Within HSE06-D3(BJ)//r²SCAN+rVV10, the reaction PH2* → PH* + H* (decomposition of an adsorbed fragment; the group's H moves to a surface Si atom that is two bonds from its site) at the two atoms of one dimer (Si-PH2 and Si-H) on otherwise clean Si(001)-2×1, with one C atom in the nearest like top site that isn't bonded to the site (2.36 nm² cell) (remark: not checked against measurements; a bare dimer is flat rather than buckled in some state) is found to have a net energy change on reaction, ΔE of 0.30 eV and a reaction energy to the product at the most stable site found of -0.41 eV. A H–H defect pair (H_i–H_i) in cubic Y2O3 (charge -1, spin 1/2, about C3 symmetry, nucleus: Y with 6 O at 2.27 to 2.31 Å, 4.36 Å from the atom with the most spin, mean of 3 alike) was studied in DD-PBE0 on HSE06 geometries (remark: this charge is never the stable one; the isotropic part lacks core polarization), where its ⁸⁹Y Fermi contact coupling a_iso equals -2.82 MHz and its Y-89 axial HFCC b (A∥ = a_iso + 2b) equals -0.43 MHz. interstitial H in amorphous In-Hf oxide (In:Hf = 5:1) (155-atom sample no. 3) was studied in r²SCAN + transition-state theory (remark: a learned potential made the glass; the activation energy is too high, to judge by measurements on In-Ga-Zn oxides), where its Ea of defect diffusion in charge state +1, 100–400 °C equals 1.12 eV and its log10 of the Arrhenius prefactor of the diffusivity in cm²/s for charge +1 between 100 and 400 °C equals -1.7. Within HISS, interstitial H near the interface of amorphous Al2O3 on ZnO(11-20) (1.9 Å from interface 1 in a-Al2O3, bonded to 1 O for q = +1 and to 1 Al for q = -1) (remark: one site in one model; the same calculation in HSE06 missed its lab check) is found to have an effective correlation energy U for defect charge q = 0 of -3.89 eV. gaseous SbH2Me (name: dihydrido(methyl)antimony) was studied in binary-encounter-Bethe (BEB) theory on G0W0 levels//ωB97X-D3(BJ) (remark: not checked against measurements), where its total ionisation cross section σ_ion for 70 eV electrons equals 9.03 Å², its total ionisation cross section σ_ion for 100 eV electrons equals 8.36 Å², its total ionisation cross section σ_ion for 200 eV electrons equals 6.17 Å², its total ionisation cross section σ_ion for 500 eV electrons equals 3.42 Å² and its total ionisation cross section σ_ion for 1000 eV electrons equals 2.03 Å². Within detailed balance with unit sticking on rev-vdW-DF2, EtCpH/Rh(100) (EtCpH: 1-ethylcyclopentadiene) (remark: this method missed its lab check on binding energies) is found to have a log10 of the desorption rate constant in s⁻¹ at 200 °C of -9.9, a log10 of the desorption rate constant in s⁻¹ at 300 °C of -4.9 and a log10 of the desorption rate constant in s⁻¹ at 400 °C of -1.4. Within PBEsol on r²SCAN geometries, substitutional vanadium on an nickel site in a-Ni55W45 (unweighted average over sites) (remark: the same calculation in r2SCAN missed its lab check; a learned potential made the glass; only 1 site gave a value; sites were chosen for an easy hop of the host's atom) is found to have a vacancy-mechanism activation energy referenced to Ni self-diffusion, ΔEm − Eb with Eb positive for attraction of -0.09 eV. Within DD-r²SCAN, a Fe substitutional on B (Fe_B) in zinc-blende BN (total magnetization (μB): 4 for q = +1, 5 for q = 0, metastable minimum for q = +1) (remark: a lower electronic state was found; such values missed their lab check) is found to have an Eem^vert (e⁻ capture, initial q = +1) of 5.55 eV, a vertical defect-to-conduction-band transition energy, initial charge 0 of 6.40 eV, a vertical transition energy for radiative hole capture, initial charge state 0 of 0.28 eV and a vertical photoionization energy for hole emission from charge state +1 of 1.13 eV. the aqueous cleavage of the Sn-O bond of Sn(OH)F2-OSn(OH)3 (a cluster model of SnO2) by HF with H3O⁺ (3 further explicit waters, etchant at 1 mol/L, its parts already together, a path on which the metal first binds the new group) was studied in ωB97M-V/SMD//B3LYP-D4 (remark: this method missed its lab check; the vibrations don't confirm a saddle; includes the metal's uptake of water; the metal may hold too few waters; forms with a further bridge, which can be much lower, were left out), where its ΔE_elec of TS1 (Sn–F formation, H transfer) vs. separated reactants equals -192.0 kJ mol⁻¹. A N–Mg defect pair (N_O–Mg_Al) in sapphire (Al2O3) (charge +1, spin 1/2, about C1 symmetry, nucleus: Al with 5 O at 1.85 to 1.97 Å and 1 N at 1.93 Å, 1.93 Å from the atom with the most spin) was studied in DD-PBE0 on HSE06 geometries (remark: the isotropic part lacks core polarization), where its ²⁷Al Fermi contact coupling A_iso equals -24.4 MHz and its ²⁷Al anisotropic hyperfine constant b (A∥ = a + 2b) equals 0.97 MHz. Within rev-vdW-DF2//r²SCAN+rVV10, the reaction GeH3SiH3(g) + H* → GeH3* + SiH4(g) (exchange with a surface group; the two bonds swap partners) at a surface Sn atom next to Ge on H-terminated Ge(001)-(2×1) (A = 2.56 nm² per surface cell) (remark: not checked against measurements) is found to have an activation barrier from the adsorbed state of 1.47 eV, a relative energy of the transition state (zero = separated reactants) of 1.15 eV and an energetic span of the reaction path, desorption included (largest rise from any state to a later one) of 1.47 eV. An O atom (in C3H9O2Si; bonded to C and Si; accepting an H bond from O; one of 2 alike) of the adsorbed product of the step O-H* + SiMe(OMe)3 → O-SiMe(OMe)2* + MeOH on OH-terminated α-cristobalite SiO2(101) bearing 4.9 single Si–OH groups per square nanometer (areal coverage of 0.61 per square nanometer) was studied in r²SCAN on r²SCAN+rVV10 geometries (remark: the product may have lower forms), where its ground-state QTAIM charge of O equals -1.39 e, its QTAIM charge of O in the presence of the core hole, including the hole's charge equals -0.78 e, its Bader electrons gained by the adsorbate upon core-hole creation (overestimates the charge transfer) equals 0.11 and its max–min spread in initial-state O 1s chemical shifts among like atoms equals 0.09 eV. Within PBE0-D3(BJ) on r²SCAN+rVV10 geometries, the reaction Si-Si + HCl → Si-Cl + H-Si of one molecule with one Si-Si bond in amorphous hydrogenated silicon with 10 at.% hydrogen content (simulated as H12Si108) (scission of a representative 2.41 Å Si–Si bond, attacked end attached to 4 Si, leaving end to 4 Si at 90°, 107° and 118° relative to the scissile bond) (remark: the same calculation in r2SCAN+rVV10 missed its lab check on reaction energies; a learned potential made the glass; some cells of the glass have a lower form) is found to have a net reaction energy E_rxn (reference: molecule in vacuum and empty glass matrix, negative values favorable) of -0.76 eV. Within a mean-field microkinetic model on rev-vdW-DF2 (worse than guessing on published processes), thermal ALD of Cu on Cu(111) from Cu(P(CH3)3)Cp, then HI, then H2 (doses: 10 Pa for 2 s then 100 Pa for 10 s then 100 Pa for 10 s, with 5 s purges) (remark: this model missed its lab check; the precursor already loosens a ligand as it lands; the model has no sink for the precursor's carbon, so any that stays limits growth; the precursor may go on decomposing, so the real window may end far lower; the film may be impure; by-products leave only because the model's crowding weakens their binding) is found to have a lowest deposition temperature within the ALD window, scanned from 50 to 400 °C of 50 °C. Within r²SCAN, an O atom (bonded to 1 In and 2 Ga at 1.78 to 2.05 Å) in amorphous In-Ga-O with In:Ga = 1:2 (quenched structure 7, no defects) (remark: such values missed their lab check; a learned potential made the glass) is found to have an oxygen-17 quadrupolar coupling C_Q of 4.80 MHz and an asymmetry parameter η of the electric field gradient tensor of 0.62. AlClI2(ads) → AlI2(ads) + Cl(ads) over Cl-precovered (6.6 per nm²) Al/Co-terminated CoAl(110) (in-plane cell area 0.91 nm²) was studied in harmonic transition-state theory on rev-vdW-DF2 (remark: this method missed its lab check on clean surfaces' barriers; the layer rearranges into a higher form than its reference, and a lower one may exist; the program warned about an electronic state; no saddle was found on the path; may be too fast, as any rise to the separated fragments isn't counted), where its log₁₀ of the forward rate constant kf (s⁻¹) at 200 °C equals 6.5, its log₁₀ of the forward rate constant kf (s⁻¹) at 300 °C equals 7.8 and its log₁₀ of the forward rate constant kf (s⁻¹) at 400 °C equals 8.7. Within HSE06 (partly with r²SCAN force constants) + T-matrix, an interstitial Cl atom (Cl_i) in zinc-blende BP (F-43m) (charge state +1) (remark: not checked against measurements; from a small supercell, whose images affect the defect strongly) is found to have a ν_res, lowest resonant scattering frequency of phonons, sharp or broad, from phase shifts of 2.9 THz. AlMe2(OiPr) adsorbed on amorphous HfO2 with 6.7 F per nm² (coverage 0.84 × 10¹⁴ cm⁻², molecular state) was studied in r²SCAN+rVV10 (remark: not checked against measurements; one small patch, and a learned potential made the glass; counts from the monomer, though the vapour can be largely dimers; the surface is metastable, as it has a lower form), where its adsorption energy (negative if bound) equals -2.85 eV. The reaction H2(g) + F* → H* + HF(g) (exchange with a surface group; the two bonds swap partners) at a surface Ge atom on F-terminated Ge(001)-(2×1) (A = 2.56 nm² per surface cell) was studied in transition-state theory on ωB97M-V//r²SCAN+rVV10 with a CCSD(T) cluster correction (remark: not checked against measurements), where its log₁₀ of the rate of crossing the barrier from the gas, per free site, in s⁻¹, at p = 1 Torr and T = 300 °C equals -10.8, its log₁₀ of the rate of crossing the barrier from the gas, per free site, in s⁻¹, at p = 1 Torr and T = 400 °C equals -8.5 and its log₁₀ of the rate of crossing the barrier from the gas, per free site, in s⁻¹, at p = 1 Torr and T = 500 °C equals -6.9. Within HSE06 on r²SCAN geometries, a hydroxyl's H at interstitial H (charge +1) in amorphous Ga2O3 (remark: such values missed their lab check, which had only other elements; a learned potential made the glass; some sites include a lasting rearrangement of the glass) is found to have a site-averaged ²H NMR quadrupolar coupling magnitude C_Q (31 sites) of 0.241 MHz, a ²H nuclear quadrupole coupling constant C_Q (absolute value, minimum over 31 sites) of 0.142 MHz, an unsigned quadrupolar coupling C_Q of the ²H nucleus, greatest value among 31 sites of 0.295 MHz, a 1σ scatter of absolute ²H C_Q values over 31 sites of 0.045 MHz, a size of the quadrupole coupling C_Q of ²H, mean over the 26 sites where its O is bonded to 2 Ga of 0.243 MHz and a size of the quadrupole coupling C_Q of ²H, mean over the 5 sites where its O is bonded to 3 Ga of 0.231 MHz. Within HISS, an O vacancy near the interface of amorphous La2O3 on amorphous SiO2 (1.6 Å into the amorphous SiO2 from interface 1, at a site bonded to 2 Si, Fermi level at the VBM of amorphous La2O3, against O2 molecules) (remark: one site in one model; not checked against measurements) is found to have a formation energy (q = 0) of 5.95 eV. Within RPBE//rev-vdW-DF2, HCOOH* → HCO* + OH* on CH2CHCH2/Ru(0001) (CH2CHCH2 precoverage = 2.9 nm⁻²) (in-plane cell area 1.02 nm²) (remark: not checked against measurements; an adsorbed state may be short-lived) is found to have an energy of reaction with all species adsorbed separately of 0.05 eV. Within HSE06 on r²SCAN geometries, an O atom (bonded to 2 In and 1 Ga at 1.84 to 2.06 Å) in amorphous In-Ga-O with In:Ga = 2:1 (quenched structure 6, no defects) (remark: such values missed their lab check; a learned potential made the glass) is found to have an oxygen-17 quadrupolar coupling C_Q of 5.18 MHz. Si on Hf's site next to Si on Hf's site in HfSiO4 (I41/amd) (charge -2, atom: O with 2 Si at 1.59 to 1.62 Å, 1.6 Å from the defect) was studied in PBEsol ΔSCF on r²SCAN geometries (remark: such values missed their lab check), where its O 1s core-level binding energy shift from the defect-free crystal equals -0.39 eV. the gas-phase abstraction Al(CH3CH(CH3)O)(CH3)2 + H → Al(CH3C(CH3)O)(CH3)2 + H2 was studied in transition-state theory with Eckart tunneling on ωB97M-V//ωB97X-D3(BJ), where its log10 of the fraction of collisions leading to reaction at 100 °C (high-pressure limit) equals -6.0, its log10 of the fraction of collisions leading to reaction at 200 °C (high-pressure limit) equals -5.3, its log10 of the fraction of collisions leading to reaction at 300 °C (high-pressure limit) equals -4.9 and its log10 of the fraction of collisions leading to reaction at 400 °C (high-pressure limit) equals -4.5. An O atom (bonded to H and C, and to La of the surface; donating an H bond to O) of intact adsorbed MeOH on hydroxylated hexagonal La2O3(0001) surface at a coverage of 10.0 OH nm⁻² (areal coverage of 0.83 per square nanometer) was studied in PBEsol ΔSCF on r²SCAN+rVV10 geometries (remark: not checked against measurements; one of several forms of this termination; the surface is metastable, as it has a lower form; a bond of the surface opens; a little less sure, as it converged slowly), where its O 1s core-level shift relative to O bonded to H and C in gas-phase methanol equals -2.79 eV. the reaction MoH2(cyclo[CCHCHCHCH])(Cp)* → MoH2(Cp)* + cyclo[CCHCHCHCH]* on Mo/N-terminated β-Mo2N(001) was studied in optB88-vdW//rev-vdW-DF2 (remark: the same calculation in rev-vdW-DF2 missed its lab check; an adsorbate's ring lies on the surface, and has nearly left its metal), where its barrier height from the adsorbed reactant to the transition state equals 0.16 eV. Within optB88-vdW//rev-vdW-DF2, cyclo[CH(CH2CH3)CH2CH2CH2CH2] adsorbed on Al-terminated Ni2Al3(10-11) (remark: the same calculation in rev-vdW-DF2 missed its lab check) is found to have an adsorption energy E_ads (negative = bound) of -0.69 eV and a formation energy relative to CH4(g) and H2(g) of 3.96 eV. A N substitutional on O (N_O) in HfZrO4 (Pc) (2Hf+2Zr-coordinated O site (mean 2.19 Å), net spin polarization 0 μB in the +7 charge state and 1 μB in the +6 charge state, +6 state taken in its metastable configuration) was studied in HSE06 (remark: it has rearranged away from the named sites; one charge is never the lowest (negative U); an unsure charge correction; a lower structure may be missing; the host also self-traps holes; such barriers missed their lab check, and real ones can be far lower), where its classical hole trapping barrier from configuration-coordinate potential energy curves, defect charge +6 before capture equals 1.56 eV. Within HSE06 on r²SCAN geometries, a Zn atom (bonded to 4 O; 3.94 Å from the defect) at an O vacancy (charge 0; the missing O was bonded to 2 In and 1 Zn; nearest metals In at 1.7 Å, In at 2.2 Å, Zn at 2.4 Å, In at 3.0 Å and In at 3.1 Å) in amorphous In-Ga-Zn oxide (In:Ga:Zn = 2:1:3) (remark: such values missed their lab check; a learned potential made the glass) is found to have a ⁶⁷Zn NQCC (C_Q) of -14.1 MHz. N_O point defect close to the interface of amorphous HfO2 on amorphous InGaZn4O7 (d = 0.7 Å from interface 2 into a-HfO2, local coordination 3 × Hf) was studied in r²SCAN (remark: one site in one model; the defect moves or rebonds away from this site; includes a wider rearrangement of the stack; not converged with the cell's size; its depth differs with its charge; the same calculation in HSE06 missed its lab check), where its effective correlation energy U for defect charge q = +4 equals 0.68 eV and its effective correlation energy U for defect charge q = +3 equals -0.37 eV. Within r²SCAN on HSE06 geometries, Sc on Mg's site next to Ti on Mg's site in MgO (Fm-3m) (charge 0, spin 3/2, about C2v symmetry, nucleus: O with 5 Mg at 2.07 to 2.11 Å and 1 Ti at 2.23 Å, 2.23 Å from the atom with the most spin, mean of 2 alike) is found to have a ¹⁷O nuclear quadrupole coupling e²Qq/h of -0.21 MHz and a Voronoi spin population of the atom of 0.037 electrons.